crystal & case & functional & remark & result \\
\hline
Si(111), with one OH on each top Si atom & reaction O-H* + SiH3(NiPr2) → O-SiH3* + HNiPr2 (first ligand exchange), 1.15 nm² cell & HSE06-D3(BJ)//r2SCAN+rVV10 with a ωB97M-V cluster correction & not checked against measurements & adsorption energy E_ads of the reactant (negative = exothermic) -0.58 eV; E(separated products) − E(separated reactants) -0.81 eV; E(adsorbed products before desorption) − E(separated reactants) -1.15 eV; energy cost of releasing the product molecule from the surface into the gas phase 0.34 eV \\
α-cristobalite SiO2(101) with 4.9 single silanols per nm² & reaction O-WF5* + MeOH → O-WF4(OMe)* + HF (co-reactant's ligand exchange; following O-H* + WF6 → O-WF5* + HF; the grafted W is bonded to one O of the surface), 1.63 nm² cell & rev-vdW-DF2//r2SCAN+rVV10 & not checked against measurements & adsorption energy E_ads of the reactant (negative = exothermic) -0.80 eV; E(separated products) − E(separated reactants) -0.25 eV; E(adsorbed products before desorption) − E(separated reactants) -0.66 eV; energy cost of releasing the product molecule from the surface into the gas phase 0.41 eV \\
LaF3(0001) & ligand transfer F* + Al(C2H5)3 → C2H5* + AlF(C2H5)2, which hands C2H5 to a top La atom (originally bonded to 9 F), 1.33 nm² slab cell & r2SCAN+rVV10 & not checked against measurements & E_ads before reaction (negative = bound) -1.70 eV; E_rxn, isolated reactants to isolated products 0.83 eV; energy of reaction from the isolated reactants to the adsorbed products, without desorption -0.50 eV; reaction energy of the product desorption step 1.33 eV \\
amorphous Si2N2O surface with 1.7 NH2/nm², 3.4 OH/nm² and 3.4 NH/nm² & etch step (*N)(*O)2Si(NH2) + HCl(g) → (*O)2SiCl(NH2) + *NH (HCl breaking the Si-N back bond), at the silicon atom that originally has 1.63 and 1.64 Å Si-O bonds and 1.71 and 1.72 Å Si-N bonds, losing the 1.72 Å bond, 1.18 nm² per cell & r2SCAN+rVV10 & not checked against measurements; a proton is already shared or passed in the adsorbed state; one patch of a glass that a learned potential made; one site of one small amorphous model; the surface is metastable, as it has a lower form & adsorption energy E_ads before reaction (negative = exothermic) -0.85 eV \\
hydroxylated monoclinic ZrO2(001), with 7.5 bridging OH per nm² & reaction O-Ti(NMe2)3* + H2O → O-Ti(NMe2)2(OH)* + HNMe2 (co-reactant's ligand exchange; following O-H* + Ti(NMe2)4 → O-Ti(NMe2)3* + HNMe2; the grafted Ti is bonded to two O and one OH of the surface), 1.07 nm² cell & RPBE//r2SCAN+rVV10 & not checked against measurements & adsorption energy E_ads of the reactant (negative = exothermic) -0.20 eV; E(separated products) − E(separated reactants) -1.17 eV; reaction energy at the best site found, after byproduct desorption and relative to the separated reactants -1.76 eV; E(adsorbed products before desorption) − E(separated reactants) -1.11 eV; energy cost of releasing the product molecule from the surface into the gas phase -0.07 eV \\
otherwise H-covered Ge(001)-2×1 & reaction SnH4(g) → SnH3* + H* (dissociative adsorption; SnH3 goes to the Sn atom and H to the Ge atom) at the two atoms of one dimer (bare Ge and bare Sn), 2.56 nm² cell & HSE06-D3(BJ)//r2SCAN+rVV10 with a ωB97M-V cluster correction & not checked against measurements & E_ads before reaction (negative = bound) -0.60 eV \\
clean (110) surface of InP & etch step CH3Cl(g) → CH3 (on 1 P) + Cl (on 1 In) (CH3Cl breaking its C-Cl bond), 1.47 nm² slab cell & r2SCAN+rVV10 & not checked against measurements & E_ads before reaction (negative = bound) -0.59 eV; energy change from the separated reactants to the product -1.82 eV \\
α-phase Al2O3(0001) surface after hydroxylation, with an areal density of bridging OH of 15.3 nm⁻² & reaction W(CO)6 → W(CO)5* + CO (neutral ligand's displacement), in-plane supercell area 1.37 nm² & RPBE//r2SCAN+rVV10 & not checked against measurements & E_ads before reaction (negative = bound) 0.17 eV; energy of reaction between isolated reactants and isolated products 1.73 eV; E(separated products, best site found) − E(separated reactants) 1.56 eV; energy of reaction from isolated reactants to adsorbed products, before any product desorbs 1.79 eV; E_des (product) -0.05 eV \\
4H-SiC(000-1) with every top-layer C atom bearing a single H & etch step (*Si)3CH + I(g) → (*Si)3C• + HI(g) (I• taking H), 0.98 nm² slab cell & RPBE//r2SCAN+rVV10 & not checked against measurements; on the hexagonally stacked one of this polytype's two terraces; the gas has taken charge in one state, which semilocal DFT tends to put too low; without the halogen atom's spin-orbit coupling & E_ads before reaction (negative = bound) -0.50 eV \\
pristine SrO-terminated (001) facet of SrTiO3 in its tetragonal phase & etch step CH2F2(g) → CH2F (on 1 O and 1 Sr) + F (on 2 Sr), with the surface's Ti-O and Sr-O parted (CH2F2 breaking its C-F bond), 1.21 nm² slab cell & r2SCAN+rVV10 & not checked against measurements & E_ads before reaction (negative = bound) -0.56 eV; energy change from the separated reactants to the product -2.37 eV \\
Ge(001)-(2×1) with all other surface sites capped by H & reaction AlCl3(g) → AlCl2* + Cl* (dissociative adsorption) at the two atoms of one dimer (bare Ge and bare Ge), in-plane supercell area 2.56 nm² & HSE06-D3(BJ)//r2SCAN+rVV10 & not checked against measurements & E_ads before reaction (negative = bound) -2.02 eV; energy change on going from the separated reactants to the product -1.60 eV \\
β-ZrF4(100) surface & ligand transfer F* + AlCl(CH3)2 → CH3* + AlFCl(CH3), which hands CH3 to a top Zr atom (originally bonded to 6 F; already with 1 CH3 in place of as many F), 1.54 nm² slab cell & RPBE//r2SCAN+rVV10 & not checked against measurements & E_ads before reaction (negative = bound) -0.22 eV; energy of reaction from the isolated reactants to the adsorbed products, without desorption 1.02 eV; net reaction energy including product desorption, relative to the separated reactants, for the lowest-energy surface form found 0.76 eV \\
ZnF2(110) & ligand transfer F* + SOCl2 → Cl* + SOFCl, which hands Cl to a top Zn atom (originally bonded to 5 F), 1.65 nm² slab cell & HSE06-D3(BJ)//r2SCAN+rVV10 & not checked against measurements & E_ads before reaction (negative = bound) -0.90 eV; E_rxn, isolated reactants to isolated products -0.22 eV; energy of reaction from the isolated reactants to the adsorbed products, without desorption -0.38 eV; reaction energy of the product desorption step 0.17 eV; net reaction energy including product desorption, relative to the separated reactants, for the lowest-energy surface form found -0.32 eV \\
hydroxylated wurtzite ZnO(10-10), with 3.0 terminal OH, 3.0 bridging OH and 3.0 H2O per nm² & reaction O-H* + SiCl4 → O-SiCl3* + HCl (first ligand exchange), 1.34 nm² cell & ωB97M-V//r2SCAN+rVV10 & not checked against measurements & E_ads before reaction (negative = bound) -0.78 eV; E(separated products, best site found) − E(separated reactants) -0.85 eV; energy of reaction from isolated reactants to adsorbed products, before any product desorbs -0.09 eV \\
hydroxylated bixbyite In2O3(111), with 3.4 bridging OH per nm² & reaction O-InMe2* + OH → O-InMe(OH)* + Me (ligand's substitution by a radical; following O-H* + InMe3 → O-InMe2* + CH4; the grafted In is bonded to one O and one OH of the surface), 1.78 nm² cell & r2SCAN+rVV10 & not checked against measurements; the surface has already gained unpaired spins & E_ads before reaction (negative = bound) -1.34 eV \\
β-Si3N4(0001) (F: 6.0 nm⁻², NH: 6.0 nm⁻²) & etch step (*N)SiF3 + HCl(g) → *NH + SiClF3(g) (HCl breaking the last Si-N back bond; once the site has reacted with 2 HF), A_cell = 1.50 nm² & HSE06-D3(BJ)//r2SCAN+rVV10 & not checked against measurements & adsorption energy E_ads before reaction (negative = exothermic) -0.30 eV; E(separated products) − E(separated reactants) -0.24 eV; ΔE_rxn from isolated reactants to adsorbed products (before desorption) -0.59 eV; energy required to desorb the volatile reaction product 0.34 eV \\